DFT results

An O atom (bonded to O, and to As of the surface) of intact adsorbed O3 on pristine GaAs(110) (θ = 0.74 nm⁻²) was studied in PBEsol ΔSCF on r2SCAN+rVV10 geometries (remark: not checked against measurements; at best metastable, as a reacted form is lower; a bond of the surface opens; less sure, as electrons probably drifted into a level that the hole pulls down), where its O 1s core-electron binding energy shift (ΔCEBE) relative to O bound to O in an isolated O3 molecule equals -4.69 eV.
Within HSE06 ΔSCF on r2SCAN geometries, an O atom (neighbours Ga at 1.83 Å (which has 4 O), Zn at 1.98 Å (5 O), Zn at 2.02 Å (4 O), In at 2.24 Å (6 O); 2.24 Å from the defect) at an O vacancy (charge +2; the missing O was bonded to 2 Ga and 2 Zn; nearest metals Ga at 2.1 Å, Zn at 2.2 Å, Zn at 2.3 Å, Ga at 2.4 Å and In at 3.4 Å) in melt-quenched amorphous InGaZnO4 (quench rate 3 K/ps) (remark: not checked against measurements; a learned potential made the glass; without the cell's charged background, about 0.2 eV higher per unit of positive charge) is found to have an O 1s core-level binding energy shift relative to the O average in the defect-free film of 0.00 eV.
Within PBEsol ΔSCF on r2SCAN geometries, an O atom (bonded to 2 Al at 1.77 to 1.87 Å and 1 W at 2.53 Å; bonded to the added W; 4.6 Å into the amorphous Al2O3 from the electrode's outer plane) at W on Al's site (2.4 Å into the amorphous Al2O3 from the electrode's outer plane) in a stack of W(110)/amorphous Al2O3/W(110) with an excess of 6.2 O atoms nm⁻² (remark: atoms' shifts narrowly missed their lab check; one small model of the interface; the stack has a lower, rebuilt form; includes a wider rearrangement of the stack; the shift's zero is unsure by a few tenths of an eV) is found to have an O 1s XPS chemical shift from the mean binding energy 3–5.5 Å from the metal electrode in defect-free amorphous Al2O3 of -1.99 eV, an initial-state contribution to the O 1s core-level shift relative to the average line 3 to 5.5 Å from the metal in defect-free amorphous Al2O3 of -1.35 eV and a final-state contribution to the O 1s core-level shift relative to the average line 3 to 5.5 Å from the metal in defect-free amorphous Al2O3 of -0.64 eV.
Within PBEsol ΔSCF on r2SCAN+rVV10 geometries, an O atom (in CO; bonded to C) of reacted Mo(CO)6 (split into C5MoO5 (on Pd) and CO (on Pd)) on clean (111) surface of palladium (θ = 0.95 nm⁻²) (remark: not checked against measurements; other products may be lower) is found to have a core-level shift (CLS) of O 1s, after addition of the surface's pre-adsorption work function, with respect to O bound to C in the free hexacarbonylmolybdenum(0) molecule of -3.56 eV.
Within LAK ΔSCF on r2SCAN geometries, a hydroxyl's O at interstitial H (charge -1; with two electrons trapped on metals) in non-crystalline In-Zn oxide of metal composition In:Zn = 1:2 (remark: a learned potential made the glass; without the cell's charged background, about 0.2 eV higher per unit of positive charge; most sites may ionize in a larger cell; most sites include a lasting rearrangement of the glass; most sites are probably less stable than at charge +1) is found to have a mean O 1s binding energy of 29 sites minus that of all O atoms in the defect-free film of 1.43 eV, an O 1s core-level shift (CLS) from the mean O 1s BE of the defect-free film, minimum across 29 sites of 0.68 eV, an Eb(O 1s, highest of 29 sites) − Eb(O 1s, defect-free film mean) of 2.20 eV, a site-averaged oxygen 1s core-electron binding energy shift (ΔCEBE) for the 5 sites bonded to 2 indium and 1 zinc atoms, relative to the oxygen mean in the defect-free film of 1.26 eV, a site-averaged oxygen 1s core-electron binding energy shift (ΔCEBE) for the 4 sites bonded to 1 indium and 1 zinc atoms, relative to the oxygen mean in the defect-free film of 1.21 eV and a site-averaged oxygen 1s core-electron binding energy shift (ΔCEBE) for the 8 sites bonded to 1 indium and 2 zinc atoms, relative to the oxygen mean in the defect-free film of 1.54 eV.
An O atom (bonded to 1 H at 0.96 Å and 3 In at 2.20 to 2.40 Å; bonded to the added H; 2.5 Å into the amorphous InGaZn4O7 from the interface) at interstitial H (charge +1; 2.1 Å into the amorphous InGaZn4O7 from the interface) in a stack of Al2O3 on InGaZn4O7 (both amorphous) was studied in HSE06 ΔSCF (remark: atoms' shifts narrowly missed their lab check; one small model of the interface), where its defect-induced shift in the O 1s binding energy of the same atom equals 2.82 eV.
An O atom (bonded to 2 Si at 1.59 to 1.70 Å with an angle of 134°; 1.8 Å from the defect's centre; 2.1 Å into the amorphous SiO2 from the interface at the C face (000-1) of 4H-SiC) at an O vacancy (charge +2; 1.5 Å into the amorphous SiO2 from the interface at the C face (000-1) of 4H-SiC) in a stack of nitrided SiO2 on the polar faces of 4H-SiC was studied in PBEsol ΔSCF on HSE06 geometries (remark: atoms' shifts narrowly missed their lab check; one small model of the interface; a final state kept from drawing electrons into an empty level), where its defect-induced shift in the O 1s binding energy of the same atom equals 1.93 eV, its ΔEB^initial(O 1s) vs. the same atom without the defect equals 2.41 eV and its core-hole screening contribution to the O 1s shift with respect to the same atom in the absence of the defect equals -0.48 eV.
Within LAK ΔSCF on r2SCAN geometries, an O atom (of a hydroxyl; neighbours In at 2.16 Å (which has 5 O), In at 2.22 Å (5 O), Zn at 2.33 Å (5 O); H at 0.981 Å; 0.98 Å from the defect) at two interstitial H from a split H2 (charge 0; as one H on metal and a hydroxyl; the metals nearest to either H are Zn at 1.6 Å, In at 2.7 Å, In at 2.8 Å, Zn at 2.8 Å and In at 3.1 Å) in amorphous phase of In-Ga-Zn-O with 2:1:2 cation stoichiometry (remark: a learned potential made the glass) is found to have an O 1s core-level binding energy shift relative to the O average in the defect-free film of 1.40 eV.
Within r2SCAN ΔSCF, an O atom (of a hydroxyl; neighbours Ga at 1.86 Å (which has 5 O), Ga at 2.02 Å (5 O); H at 1.054 Å; 1.05 Å from the defect) at an O vacancy with two H 2.1 and 4.1 Å away (charge +2; as one H on metal and a hydroxyl; the missing O was bonded to 1 In and 2 Ga; the metals nearest to the vacant site are Ga at 2.4 Å, In at 2.5 Å, Ga at 2.6 Å, In at 3.2 Å and In at 3.3 Å) in amorphous phase of In-Ga-Zn-O with 3:2:1 cation stoichiometry (remark: a learned potential made the glass; without the cell's charged background, about 0.2 eV higher per unit of positive charge) is found to have an O 1s core-level binding energy shift relative to the O average in the defect-free film of 1.00 eV.
An O atom (neighbours Ga at 1.85 Å (which has 4 O), In at 2.08 Å (5 O), In at 2.31 Å (5 O); 2.19 Å from the defect) at an O vacancy (charge +2; the missing O was bonded to 2 In and 2 Ga; nearest metals In at 2.1 Å, Ga at 2.2 Å, In at 2.2 Å, Ga at 2.5 Å and Ga at 3.7 Å) in non-crystalline In-Ga oxide of metal composition In:Ga = 2:1 was studied in r2SCAN ΔSCF (remark: not checked against measurements; a learned potential made the glass; without the cell's charged background, about 0.2 eV higher per unit of positive charge), where its O 1s core-level binding energy shift relative to the O average in the defect-free film equals 0.49 eV.
An O atom (neighbours Zn at 1.95 Å (which has 4 O), Zn at 2.04 Å (3 O), Zn at 2.05 Å (4 O), In at 2.14 Å (5 O); 2.53 Å from the defect) at an O vacancy holding one H (charge +1; as H on metal; the missing O was bonded to 1 In and 3 Zn; nearest metals Zn at 1.8 Å, Zn at 1.8 Å, Zn at 2.0 Å, In at 2.4 Å and Ga at 3.6 Å) in amorphous In-Ga-Zn oxide (In:Ga:Zn = 1:1:4) was studied in LAK ΔSCF on r2SCAN geometries (remark: not checked against measurements; a learned potential made the glass; without the cell's charged background, about 0.2 eV higher per unit of positive charge), where its O 1s core-level binding energy shift relative to the O average in the defect-free film equals 0.29 eV.
Within r2SCAN ΔSCF, the hydrogen-silicon pair (H_i–Si_Hf) in hafnon (HfSiO4) (charge +1, atom: O with 1 H at 1.00 Å, 1 Si at 1.66 Å and 1 Hf at 2.38 Å, 1.0 Å from the defect) (remark: such values missed their lab check) is found to have an O 1s core-level shift relative to the perfect crystal of 1.74 eV, an initial-state contribution to the O 1s core-level shift relative to the perfect crystal of 1.28 eV and a core-hole screening component of the oxygen 1s XPS chemical shift vs. the defect-free crystal of 0.46 eV.
Within HSE06 ΔSCF on r2SCAN geometries, an O atom (neighbours Ga at 1.92 Å (which has 5 O), In at 2.08 Å (4 O), Zn at 2.09 Å (5 O), In at 2.22 Å (6 O)) in amorphous phase of In-Ga-Zn-O with 3:1:1 cation stoichiometry (defect-free, melt-quenched sample 8) (remark: not checked against measurements; a learned potential made the glass) is found to have an O 1s core-level binding energy shift relative to the O average in the defect-free film of 0.64 eV.
An O atom (bonded to 3 Zr at 2.07 to 2.23 Å; 3.2 Å from the defect's centre; 5.9 Å into the amorphous ZrO2 from the other interface) at an O vacancy (charge 0; 5.7 Å into the amorphous ZrO2 from the interface) in a stack of ZrO2 on Al2O3 (both amorphous) was studied in r2SCAN ΔSCF on HSE06 geometries (remark: atoms' shifts narrowly missed their lab check; one small model of the interface; includes a wider rearrangement of the stack), where its O 1s binding energy shift relative to the average inside the defect-free amorphous ZrO2 equals -0.08 eV.
An O atom (of a hydroxyl; neighbours Zn at 2.00 Å (which has 4 O), Zn at 2.01 Å (4 O), Zn at 2.04 Å (4 O); H at 0.975 Å; 0.98 Å from the defect) at interstitial H (charge -1; as a hydroxyl; nearest metals Zn at 2.2 Å, Zn at 2.4 Å, Zn at 2.4 Å, Zn at 2.4 Å and Zn at 2.8 Å) in amorphous Ga-Zn oxide (Ga:Zn = 1:5) was studied in r2SCAN ΔSCF (remark: a learned potential made the glass; it may ionize in a larger cell; metals trap two of the electrons, and in HSE06 such forms are almost never as stable as charge +1; includes a lasting rearrangement of the glass; without the cell's charged background, about 0.2 eV higher per unit of positive charge), where its O 1s core-level binding energy shift relative to the O average in the defect-free film equals 1.76 eV.
An O atom (bonded to 1 N at 1.22 Å and 1 In at 2.39 Å with an angle of 114°; bonded to the added N; 1.6 Å into the amorphous In2O3 from the interface) at an O vacancy with 2 N in place of 2 O beside it (charge +6; 0.7 Å into the amorphous In2O3 from the interface) in a stack of HfO2 on In2O3 (both amorphous) was studied in HSE06 ΔSCF (remark: atoms' shifts narrowly missed their lab check; one small model of the interface; includes a wider rearrangement of the stack; an unsure alignment; atoms move off their sites; the defect has rebonded away from its first site), where its defect-induced shift in the O 1s binding energy of the same atom equals 3.25 eV.
The hydrogen-vacancy pair (H_i–Va_Ge) in quartz-type GeO2 (charge -3, atom: O with 1 H at 1.06 Å and 1 Ge at 1.72 Å, 1.1 Å from the defect) was studied in PBEsol ΔSCF on r2SCAN geometries (remark: such values missed their lab check; an unsure alignment), where its O 1s core-level shift relative to the perfect crystal equals -2.33 eV.
Within r2SCAN ΔSCF on r2SCAN+rVV10 geometries, an O atom (bonded to H and C, and to Zn of the surface; donating an H bond to F) of intact adsorbed iPrOH on fluorinated wurtzite ZnO(10-10) slab, 11.9 F per nm² (θ = 0.75 nm⁻²) (remark: not checked against measurements; the surface is metastable, as it has a lower form; a bond of the surface opens) is found to have an O 1s core-level shift (CLS) vs. O bonded to H and C in gas-phase iPrOH of 1.24 eV, an initial-state part of the O 1s shift (relative to O bonded to H and C in gaseous iPrOH) of 2.86 eV and a final-state (screening) part of the O 1s shift (relative to O bonded to H and C in gaseous iPrOH) of -1.62 eV.
An O atom (bonded to 1 Zr at 1.93 Å and 1 Hf at 1.94 Å with an angle of 126°; 2.5 Å from the defect's centre; 0.5 Å into the orthorhombic Hf0.5Zr0.5O2 from the interface) at an O vacancy (charge 0; 3.0 Å into the orthorhombic Hf0.5Zr0.5O2 from the interface) in a stack of orthorhombic Hf0.5Zr0.5O2(100) on amorphous SiO2 was studied in HSE06 ΔSCF (remark: atoms' shifts narrowly missed their lab check; one small model of the interface; the alloy is an ordered stand-in), where its oxygen 1s binding-energy shift relative to the mean line inside defect-free orthorhombic Hf0.5Zr0.5O2 equals -0.67 eV.
Within LAK ΔSCF on r2SCAN geometries, an O atom (neighbours Zn at 1.93 Å (which has 4 O), Zn at 1.98 Å (4 O), Zn at 2.05 Å (5 O), Zn at 2.15 Å (4 O); 2.5 Å from the defect) at interstitial H (charge -1; as H on metal; nearest metals Zn at 1.6 Å, Zn at 1.7 Å, Zn at 2.0 Å, Zn at 2.7 Å and Zn at 3.4 Å) in amorphous Ga-Zn oxide (Ga:Zn = 1:2) (remark: not checked against measurements; a learned potential made the glass; usually not the lowest form at this charge; without the cell's charged background, about 0.2 eV higher per unit of positive charge) is found to have an O 1s core-level binding energy shift relative to the O average in the defect-free film of -1.31 eV.
N on O's site next to W on Hf's site in HfZrO4 [Pc] (polar orthorhombic phase, Hf and Zr in alternate (001) planes, charge +3, on the O site with 2 Hf at 2.04 to 2.13 Å and 1 Zr at 2.17 Å, atom: O with 1 N at 1.47 Å, 1 Hf at 2.20 Å, 1 W at 2.22 Å and 1 Zr at 2.41 Å, 1.5 Å from the defect) was studied in HSE06 ΔSCF on r2SCAN geometries (remark: such values missed their lab check), where its O 1s BE shift referenced to the same crystallographic site in the pristine host equals 3.13 eV and its O 1s BE shift referenced to the mean over O sites in the pristine host equals 2.89 eV.
Within HSE06 ΔSCF, an O atom (bonded to 3 Al at 1.81 to 1.88 Å; 1.8 Å from the defect's centre; 3.6 Å into the amorphous Al2O3 from the interface) at an O vacancy (charge +2; 5.2 Å into the amorphous Al2O3 from the interface) in a stack of Al2O3 on SiO2 (both amorphous) (remark: atoms' shifts narrowly missed their lab check; one small model of the interface; includes a wider rearrangement of the stack) is found to have an O 1s binding energy shift relative to the average inside the defect-free amorphous Al2O3 of 1.52 eV.
Within LAK ΔSCF on r2SCAN geometries, an O atom (neighbours Zn at 1.99 Å (which has 4 O), Zn at 2.00 Å (4 O), Zn at 2.06 Å (4 O), In at 2.20 Å (4 O); 2.74 Å from the defect) at an O vacancy (charge +2; the missing O was bonded to 1 In and 3 Zn; nearest metals Zn at 2.3 Å, Zn at 2.3 Å, Zn at 2.5 Å, In at 2.5 Å and Zn at 3.1 Å) in non-crystalline In-Zn oxide of metal composition In:Zn = 1:3 (remark: not checked against measurements; a learned potential made the glass; includes a lasting rearrangement of the glass; without the cell's charged background, about 0.2 eV higher per unit of positive charge) is found to have an O 1s core-level binding energy shift relative to the O average in the defect-free film of 0.37 eV.
An O atom (in C5H7O2; bonded to C, and to 3 La of the surface) of reacted acetylacetone (enol) (split into C5H7O2 (on La) and H (on O)) on bare h-La2O3(0001) (θ = 0.83 nm⁻²) was studied in r2SCAN ΔSCF on r2SCAN+rVV10 geometries (remark: its lab check passed, but had no case like this; the substrate's O line converged slowly; other products may be lower; a little less sure, as it converged slowly), where its O 1s relative binding energy (substrate line set to zero) equals 3.01 eV and its final-state relaxation term in BE(O 1s) − BE(substrate O 1s) equals 0.98 eV.
Within r2SCAN ΔSCF, an O atom (neighbours Ga at 1.93 Å (which has 4 O), In at 2.11 Å (5 O), In at 2.13 Å (5 O), In at 2.24 Å (6 O)) in amorphous phase of In-Ga-Zn-O with 4:1:1 cation stoichiometry (defect-free, melt-quenched sample 5) (remark: not checked against measurements; a learned potential made the glass) is found to have an O 1s core-level binding energy shift relative to the O average in the defect-free film of 0.92 eV.
Within r2SCAN ΔSCF on HSE06 geometries, an O atom (bonded to 2 Hf at 1.97 to 2.03 Å and 1 Zn at 2.16 Å; 5.2 Å from the defect's centre; 1.3 Å into the amorphous HfO2 from the interface) at an O vacancy with added 2 H (charge +2; 0.4 Å into the amorphous In3GaZn2O8 from the interface) in a stack of HfO2 on In3GaZn2O8 (both amorphous) (remark: atoms' shifts narrowly missed their lab check; one small model of the interface) is found to have an O 1s binding energy shift relative to the average inside the defect-free amorphous HfO2 of -0.24 eV.
Within PBEsol ΔSCF on r2SCAN geometries, an O atom (bonded to 1 Mg at 2.05 Å and 3 Hf at 2.11 to 2.19 Å; bonded to the added Mg; 4.3 Å into the monoclinic HfO2(010) from the electrode's outer plane) at Mg on Hf's site (3.2 Å into the monoclinic HfO2(010) from the electrode's outer plane) in a stack of monoclinic HfO2(010) sandwiched between TiN(001) electrodes (remark: atoms' shifts narrowly missed their lab check; one small model of the interface; the stack has a lower, rebuilt form; the shift's zero is unsure by a few tenths of an eV) is found to have an O 1s XPS chemical shift relative to the average binding energy 3–5.5 Å from the metal electrode in defect-free monoclinic HfO2(010) of 0.03 eV, an O 1s binding energy shift due to initial-state effects, taking as reference the mean line 3 to 5.5 Å from the metal in the defect-free monoclinic HfO2(010) film of -0.24 eV and an O 1s ΔBE, final-state part (ref. mean line 3–5.5 Å from the metal in defect-free m-HfO2(010)) of 0.27 eV.
Within HSE06 ΔSCF, an O atom (bonded to 2 Si at 1.63 to 1.64 Å with an angle of 135°; 2.8 Å from the defect's centre; 4.4 Å into the amorphous Si4O5N2 from the other interface) at an O vacancy (charge 0; 4.2 Å into the amorphous Si4O5N2 from the interface) in a stack of Si4O5N2 on Si(001) (remark: atoms' shifts narrowly missed their lab check; one small model of the interface) is found to have an O 1s binding energy shift relative to the average inside the defect-free amorphous Si4O5N2 of -0.34 eV.
Within LAK ΔSCF on r2SCAN geometries, an O atom (neighbours Ga at 1.84 Å (which has 4 O), Ga at 1.91 Å (5 O), In at 2.22 Å (5 O); 2.49 Å from the defect) at an O vacancy (charge 0; the missing O was bonded to 1 In and 2 Ga; nearest metals Ga at 1.5 Å, In at 1.9 Å, Ga at 2.4 Å, Ga at 3.3 Å and Ga at 3.7 Å) in amorphous phase of In-Ga-Zn-O with 2:3:1 cation stoichiometry (remark: not checked against measurements; a learned potential made the glass) is found to have an O 1s core-level binding energy shift relative to the O average in the defect-free film of -0.25 eV.
An O atom (bonded to 4 Hf at 2.09 to 2.69 Å; 2.5 Å from the defect's centre; 4.3 Å into the monoclinic HfO2(010) from the electrode's outer plane) at interstitial F (1.9 Å into the monoclinic HfO2(010) from the electrode's outer plane) in a stack of monoclinic HfO2(010) sandwiched between Pt(111) electrodes was studied in r2SCAN ΔSCF (remark: atoms' shifts narrowly missed their lab check; one small model of the interface), where its defect-induced shift in the O 1s binding energy of the same atom equals -0.26 eV.
An O atom (in C5CrO5; bonded to C; 2.4 Å above the adsorbate-free surface's top heavy atom; one of 4 alike) of the adsorbed product of the step Cr(CO)6 → Cr(CO)5* + CO on β-Si3N4(0001) slab terminated by 6.0 NH2 and 6.0 NH per square nanometer of surface (θ = 0.67 nm⁻²) was studied in PBEsol ΔSCF on r2SCAN+rVV10 geometries (remark: not checked against measurements; the product may have lower forms; less sure, as electrons probably drifted into a level that the hole pulls down), where its O 1s BE shift (reference: O attached to C in Cr(CO)6 vapor) equals -2.65 eV.
Within r2SCAN ΔSCF, an O atom (neighbours Zn at 1.85 Å (which has 3 O), Zn at 2.01 Å (4 O), Zn at 2.07 Å (4 O), In at 2.09 Å (5 O); 3.67 Å from the defect) at an O vacancy (charge +2; the missing O was bonded to 1 In and 2 Zn; nearest metals Zn at 2.0 Å, In at 2.1 Å, Zn at 2.4 Å, Zn at 3.4 Å and Zn at 3.4 Å) in non-crystalline In-Zn oxide of metal composition In:Zn = 1:1 (remark: not checked against measurements; a learned potential made the glass; includes a lasting rearrangement of the glass; without the cell's charged background, about 0.2 eV higher per unit of positive charge) is found to have an O 1s core-level binding energy shift relative to the O average in the defect-free film of 0.66 eV.